crystal  symmetry  system  functional  remark  result
ZrSi2  Cmcm  (100) surface, C49 structure, axes c < a < b, 16.6 Å slab, relaxed in the 1×1 cell, a cut that shares one atomic plane's atoms between the two sides, with 1 Zr and 1 Si per cell outermost on one side and 1 Zr and 3 Si per cell on the other, on the side cut with 1 Zr and 3 Si per cell outermost, for the Si atom 0.24 Å below the outermost atom  r²SCAN  r2SCAN probably overstates the clean faces' magnetism  outward displacement from the bulk site 0.04 Å; lateral displacement from the bulk site 1.85 Å; Bader charge -0.37 e; shortest Si-Si distance 2.333 Å; atomic magnetic moment 0.00 μB
wurtzite AlN  P6_3mc, No. 186  vacant N site neighboring Ca on the Al site (Va_N–Ca_Al), net spin 1 μB at charge +1 and 0 μB at charge 0  DD-r2SCAN + one-dimensional multiphonon theory with HSE06 coupling  from an extrapolated curve; such values missed their lab check badly, and real capture can be far faster  direct multiphonon capture cross-section at 300 K (hole capture at charge 0) 3.5e-18 cm²
ZnSnO3 in non-crystalline form  -  reaction Sn-O + H2 → Sn-H + H-O of one molecule with one Sn-O bond, mean over 2 typical bonds  r2SCAN+rVV10  barely checked against measurements; a learned potential made the glass; probably about 0.2 eV too low, to judge by coupled cluster on molecules; the search is unsure in glasses with a metal; reducing the cations instead may be far more favourable; many such bonds gave no path; the molecule may have easier ways to react; at some sites the attacked bond doesn't fully break  transition-state energy (relative to the free gas and the empty glass) 1.81 eV
baddeleyite-type HfO2  -  Li in an interstitial position neighboring La on the Hf site (Li_i–La_Hf), charge +2, spin 1, about C1 symmetry, nucleus: Hf with 7 O at 2.01 to 2.38 Å and 1 Li at 2.78 Å, 3.96 Å from the atom with the most spin  DD-PBE0 on HSE06 geometries  the isotropic part lacks core polarization  isotropic ¹⁷⁷Hf hyperfine coupling a -12.6 MHz; axial ¹⁷⁷Hf hyperfine coupling b (A∥ = a + 2b) 0.52 MHz